Compound & Space group & Case & Method & Remark & Result \\
\hline
orthorhombic-phase (100) Hf$_{0.5}$Zr$_{0.5}$O$_2$ on top of a-SiO$_2$ & - & Hf atom (bonded to 6 O at 1.95 to 2.32 Å; 2.7 Å from the defect's centre; 1.3 Å into the orthorhombic Hf0.5Zr0.5O2 from the interface) at an O vacancy (charge +2; 3.0 Å into the orthorhombic Hf0.5Zr0.5O2 from the interface) in a stack & PBEsol ΔSCF on HSE06 geometries & atoms' shifts narrowly missed their lab check; one small model of the interface; the alloy is an ordered stand-in; the frozen core made Hf's shifts 21% too large in test molecules & Hf 4f core-level shift (CLS) referenced to the same atom in the defect-free cell 0.24 eV; initial-state component of the Hf 4f CLS vs. the same atom in the defect-free cell 0.24 eV; screening part of the defect-induced Hf 4f core-level shift (same atom, with vs. without the defect) 0.00 eV \\
diamond (C) & - & point defect $\mathrm{Li_{C}}$, charge -2, spin 1/2, about C3v symmetry, nucleus: Li with 7 C at 1.70 to 2.40 Å, part of the defect, 1.86 Å from the atom with the most spin & PBEsol on HSE06 geometries & - & contact hyperfine coupling to the lithium-7 nucleus 36.8 MHz; axial component b of the ⁷Li hyperfine tensor (A∥ = A$_{iso}$ + 2b) 5.11 MHz; nuclear quadrupole coupling constant of lithium-7 -0.55 MHz; spin-up minus spin-down electron count in the atom's Voronoi cell 0.089 electrons \\
HfSiO$_4$ & I4$_1$/amd & $\mathrm{V_{O}}$–$\mathrm{Si_{Hf}}$ complex, charge +1, spin 1/2, about Cs symmetry, nucleus: O with 1 Si at 1.62 Å and 2 Hf at 2.12 to 2.28 Å, 1.62 Å from the atom with the most spin, mean of 2 alike & HSE06 & this charge is never the stable one & p contribution to the site's PAW-sphere spin magnetisation 0.043 electrons \\
reaction HI* → H* + I* on Si-terminated MnP-type RhSi(011) (axes b < a < c) precovered with 8.8 I per nm² & - & simulation cell of 1.58 nm² in the surface plane & RPBE//rev-vdW-DF2 & the barrier may be too high, as the path starts above the reactants' lowest state; the barrier may be too low, as DFT didn't follow the whole path; the reactant is unbound in this method, so this means little & forward barrier E$_a$,fwd, referenced to the adsorbed reactant 1.46 eV \\
a rearranged form of bare C54-TiSi2(001), after adsorbing 5.1 Br per nm² & - & 1.57 nm² cell & RPBE//r2SCAN+rVV10 & a rebuilt layer, which a real surface needn't reach & vacuum level relative to the Fermi level 5.42 eV; work function change relative to the unmodified surface 1.12 eV \\
post-reaction complex for the gas-phase ligand metathesis HfHF$_3$ + SiH$_4$ → HfH$_2$F$_2$ + SiH$_3$F & - & singlet state & PW6B95-D3(BJ)//ωB97X-D3(BJ) & not checked against measurements & enthalpy relative to the separated reactants at 298 K 69.2 kJ/mol \\
MoO$_2$I$_2$ on I-precovered Mo(110) (5.3 I/nm²) & - & simulation cell of 1.12 nm² in the surface plane & rev-vdW-DF2 & the layer rearranges into a higher form than its reference, and a lower one may exist & sum of net atomic Bader charges over the adsorbate -2.11 e; ΔWF on adsorption 0.56 eV; top harmonic vibrational frequency of the adsorbed species 507 cm⁻¹ \\
ZnSe & - & $\mathrm{H_{i}}$–$\mathrm{Li_{Zn}}$ complex, in the q = 0 charge state & r²SCAN & - & mean Bader charge per atom for 3 Se atoms lying 2.5 Å from the defect center -0.93 e; Bader effective charge of an individual Se atom at a distance of 2.7 Å from the defect center -0.33 e; mean Bader charge per atom for 2 Zn atoms lying 4.0 Å from the defect center 0.80 e; mean Bader charge per atom for 6 Zn atoms lying 4.1 Å from the defect center 0.79 e; mean Bader charge per atom for 3 Se atoms lying 4.7 Å from the defect center -0.81 e \\
In dangling bond (backed by two P and one O) with Mg in place of the In near the interface of Al2O3 on In-terminated InP(001) & - & 0.4 Å below interface 1 on the InP side, top Al$_2$O$_3$/cation-terminated InP(001) interface & HSE06 & one site in one model & net spin moment, q = 0 0.00 μ_B; nearest-neighbor distance of the Mg atom, to O, charge state 0 1.900 Å; IAO charge on the magnesium atom (q = 0) 1.51 e \\
Zr & P6$_3$/mmc & substitutional Ag on the Zr site at a prismatic ⟨a⟩ edge dislocation, b = 1/3⟨11-20⟩, ξ ∥ [0001], gliding on (1-100), periodic images of the defect 10.2 Å apart along the line & GGA-PBEsol & - & nearest-neighbor distance of Ag at the dislocation core 2.81 Å; Löwdin atomic charge of Ag at the dislocation core 0.54 e; distance of the lowest-energy site from the dislocation core centre 1.7 Å; excess Voronoi volume of its most stable site in the clean dislocation core -4.2 % \\
ordered ZnSe$_{0.25}$S$_{0.75}$ & P-43m & point defect $\mathrm{Na_{i}}$, ordered alloy, chemical potentials referenced to the elemental phases & rev-vdW-DF2 with HSE06 band edges & a lower state may be missing; not checked against measurements & E$_{form}$ (E$_F$ at midgap) 0.23 eV; thermodynamically stable charge state at E$_F$ = E$_{VBM}$ + E$_g$/2 1 e \\
CO on the clean (001) surface of tetragonal β-Mo$_2$N-type W$_2$N & - & molecular adsorbate, areal density 0.68 nm⁻² & rev-vdW-DF2 & the same calculation in r2SCAN+rVV10 missed its lab check; the surface is metastable, as it has a lower form & adsorption energy, defined as E(adsorbate/surface) − E(surface) − E(free adsorbate) -2.00 eV \\